According to DFT (PBEsol), Sn substituting for P in CsH2PO4 (P21) (25% Sn) has a calculated widest gap near the Fermi level of 3.614 eV and a calculated gap between filled and empty levels of 0.000 eV.
According to DFT (PBE), Ba_Cs in TaCsTe3 (P6_3/mmc) (1 in 6) (remark: doubtful: the cells may differ in a second way, such as a distortion that only some of them made, so their differences needn't come from the stated change) has a density of states within about 0.4 eV of the Fermi level of 0.371 states/eV per atom.
According to PBE+D3(BJ), Mg4SnSiO8 (F-43m) has an electron effective mass of 0.33 m_e.
According to DFT (r2SCAN), Cd_Al (site 2 of 3) in Al2Mo (Cmmm) (1 in 36) (remark: doubtful) has a substitution energy of 1.62 eV.
According to DFT (PBEsol), cubic perovskite HgCsCl3 has a lattice constant a of 5.278 Å, a density of 4.969 g/cm³, a mean distance to the nearest neighbour of 2.857 Å and a mean distance from Hg to its 6 nearest neighbours of 2.639 Å. In the lab, it shows a = 5.45 Å (E2_1 (perovskite type), listed as cubic, diffraction).
According to optB88-vdW, the (110) facet of CsCl-type iron rhodium (8.5 Å film) has a magnetic moment of 2.10 μB/atom.
At the DFT-LDA level, an isolated sheet of Fe2PBr (P4mm) (2 layers) shows a magnetic moment of 1.14 μB/atom.
At the DFT (r2SCAN) level, a neutral S vacancy (next to 1 Ta and 2 W) in a sheet of TaWMoS6 (27-atom cell, from the pure elements) shows a formation energy of 3.38 eV.
According to DFT (PBE), Tl4Br3Cl (Pm-3m) (remark: doubtful: it includes the strain energy of another functional's geometry) has an energy of mixing from TlBr and TlCl in the Fm-3m structure of 4.616 meV/atom.
At the PBE+D3(BJ) level, Te_I in antimony sulfoiodide (SbSI) (Pnma) (1 in 8) shows a lattice constant a of 8.432 Å, a lattice constant b of 4.055 Å, a lattice constant c of 10.00 Å, a mean distance from the doped site to its 2 nearest neighbours of 3.007 Å and a change in volume per atom of -1.081 %.
According to hybrid DFT (HSE06), an isolated sheet of Pb3SnS2Se2 has a calculated band gap of 1.95 eV.
At the MACE-MPA-0 (machine-learned potential) level, NbTaAs4 (Cm) shows a lowest optical phonon at the zone centre (negative if imaginary) of 118.4 cm⁻¹.
At the DFT (PBEsol) level, InGaAl2Sb2As2 (Pm) shows a bulk modulus of 57 GPa.
According to DFT (r2SCAN), a neutral Te vacancy in a sheet of Al4TeSeS2 (32-atom cell) (remark: doubtful) has an electron affinity of 4.11 eV.
According to MACE-MPA-0 (machine-learned potential), MoW (Cmmm) has a volume of 15.8 Å³/atom.
At the DFT (r2SCAN) level, GeSi5 (P-1) shows a calculated widest gap near the Fermi level of 0.803 eV and a calculated gap between filled and empty levels of 0.803 eV.
According to PW91, a neutral O interstitial in IrO2 (P42/mnm) (24-atom cell, Ir-rich) (remark: doubtful: it includes the strain energy of another functional's geometry) has a formation energy of 4.97 eV.
According to DFT-LDA, PdRuIrNiSi8 (P2/m) (remark: doubtful: it includes the strain energy of another functional's geometry) has a formation energy of -0.42 eV/atom.
At the DFT (PBEsol) level, In_As[0] in GaIn2P2As (P3m1) (24-atom cell, from the pure elements) (remark: doubtful) shows a formation energy of 1.68 eV.
At the DFT (PBE) level, BST50 (BaSrTi2O6) (R3m) shows a highest zone-centre vibration of the computed cell of 775.8 cm⁻¹.
According to DFT (r2SCAN), the (001) facet of tantalum hemicarbide (Ta2C) (Fd-3m) (6.6 Å film) has a density of states within about 0.2 eV of the Fermi level of 0.641 states/eV per atom.
According to PBEsol+D3(BJ), Vac_Ge[0] (next to 4 Si) in Sn2GeSi (P3m1) (32-atom cell) has a density of states within about 0.4 eV of the Fermi level of 0.229 states/eV per atom.
According to DFT (PBE), the (11-20) facet of AlB2P3 (P3m1) (3.4 Å film) has a mean distance to the nearest neighbour of 1.940 Å, a distance between the film's outermost nuclei of 2.648 Å and a shortest distance between two atoms of 1.855 Å.
At the PET-OMAD-S+D3(BJ) (machine-learned potential) level, Se_S[0] in MoSSe (Pnma) (24-atom cell, from the pure elements) shows a formation energy of 0.60 eV.